DFT results

Ca2Ir4CuGe3 [#21], Si_Ge (4-fold site), 1/9 substitution by r2SCAN => substitution energy E_sub -0.52 eV
Pd8In2Bi [#65], Cd_In, 1/6 substitution by r2SCAN => substitution energy E_sub 0.81 eV
K2CuO2 (100) [#139], 7.7 Å thick film by PBEsol => mean density of states in a window of roughly ±0.2 eV centred on EF 0.851 states/eV per atom, near-EF spin polarization -98.86 %, maximum site-projected spin moment 0.499 Bohr magnetons
LaPtGe2 (001) [#63], 6.6 Å thick film by SG4 => E_vac − EF 3.73 eV
KLiMgO2 [#12], Va_Mg[0], 30-site supercell by PBEsol => M_tot per cell 2 Bohr magnetons, maximum site-projected spin moment 0.430 Bohr magnetons
PdAu12Ag3 [#123], Va_Au[0] (site 4 of 5), 32-atom supercell, referenced to the pure elements by PET-MAD-S 1.6 (machine-learned potential) => E_f 0.79 eV
Zr2TiSn2Se10 [P3m1], neutral Sn vacancy (site 2 of 2), 45-atom cell, from the pure elements by LDA (remark: doubtful: it includes the strain energy of another functional's geometry) => E_f 2.80 eV
Ca2RhIn3 [P63/mmc] by r2SCAN => computed energy gap 0.00 eV
Ra2CaPtO6 [Fm-3m], neutral O interstitial, 40-atom cell by r²SCAN-L => mean density of states in a window of roughly ±0.4 eV centred on EF 0.624 states/eV per atom
HfIrGa5 [#123] by PBEsol => incompressibility 128 GPa
Cu2SbTe3 [#9] by PBEsol (remark: without LO-TO splitting) => maximum zone-center phonon frequency (no LO-TO splitting) 202 1/cm
Ba5Mg4In4 [#2], Va_Ba[0] (4-fold site), 26-atom supercell, referenced to the pure elements by PBEsol => E_f 1.11 eV
Zr2PdAl3 (10-10) [#194], 9.2 Å thick film by EAM (force field) => surface energy 1.25 J/m²
SrAgVTe3 (010) [#11], 4.2 Å thick film by PBEsol => surface energy 0.41 J/m²
ilmenite-type zinc metatitanate, Se_Zn, 1/8 substitution by r2SCAN => substitution energy E_sub 5.17 eV
Tl2ZrBr6 (001) [#12], 12.2 Å thick film by LAK => valence band maximum below the vacuum level 6.97 eV
Pd2NiTe2 [Ibam], (010) surface, 11.3 Å film by r2SCAN => avg. NN distance rNN 2.590 Å, film thickness (nucleus to nucleus) 9.113 Å, minimum atomic pair distance r_min 2.530 Å
VFePtPd [I-4m2], (100) surface, 7.5 Å film by vdW-DF2 (remark: doubtful) => mean density of states in a window of roughly ±0.2 eV centred on EF 1.334 states/eV per atom, near-EF spin polarization -0.85 %, maximum site-projected spin moment 2.998 Bohr magnetons
VMoO5 (vanadyl molybdate) [#85], Na_Mo, 1/4 substitution by PBEsol => lattice constant a 6.775 Å, c lattice constant 4.026 Å, ⟨d⟩ from the doped site to its 4 NNs 2.172 Å, relative variation of the volume per atom -3.724 %
Pt3Al [P4/mbm], Ca substituting for Pt (site 3 of 3), 1 in 24 by HISS (remark: doubtful: a label or description may not fit the structure that was computed) => mean density of states in a window of roughly ±0.4 eV centred on EF 0.340 states/eV per atom
Ca3PtAl3Sn2 (10-10) [#189], 12.5 Å thick film by r²SCAN+SOC => E_vac − EF 3.29 eV
Pb5CdSe3Te3 [#25], Te_Pb[0] (site 1 of 5), 24-site supercell by vdW-DF-cx (remark: doubtful: the moment doesn't fit the electron count, so bands are partly filled on this k-mesh) => M_tot per cell 0.570 Bohr magnetons, maximum site-projected spin moment 0.212 Bohr magnetons
Sn5S6 [#12] by MACE-MPA-0 (machine-learned potential) => average volume per atom 27.2 Å³ per atom
ordered Si0.5Sn0.5 (10-10) [#164], hydrogen-terminated film, 14.7 Å thick by SevenNet-l3i5 (machine-learned potential) => γ (relative to bulk and molecular H2) 0.458 J/m²
Pd14CuBi [#38], Bi_Pd[0] (site 7 of 7), 32-site supercell by r2SCAN => mean outward NN displacement Δr around the defect 0.045 Å, largest displacement magnitude among host-lattice atoms 0.212 Å
GaAl3N2As2 [#6], Va_N[0] (next to 4 Al), 32-atom supercell, referenced to the pure elements by HSE06 (remark: doubtful: it includes the strain energy of another functional's geometry) => E_f 3.83 eV
HfMoGe (100) [#62], 10.4 Å thick film by BEEF-vdW (remark: doubtful: it includes the strain energy of another functional's geometry) => surface energy 2.75 J/m²
Cd4P7Te [#1], closely spaced dopants by r2SCAN => computed widest band gap in the vicinity of the Fermi level 1.168 eV, computed energy separation between the highest filled and lowest empty states 1.168 eV
Ba2LaTaO6 [#148], Ce_Ba, doped with 25% cerium by TASK => M_tot per cell 2.006 Bohr magnetons, maximum site-projected spin moment 1.236 Bohr magnetons
Pb7Se4Te3 [#71], H_i[0], 28-atom supercell, referenced to the pure elements by AM05 (remark: doubtful: it includes the strain energy of another functional's geometry) => E_f 1.18 eV
Hf5Rh4Cu [#123] by PBEsol => mean density of states in a window of roughly ±0.2 eV centred on EF 0.777 states/eV per atom
Ti5In [#38] by PBEsol => average volume per atom 17.4 Å³ per atom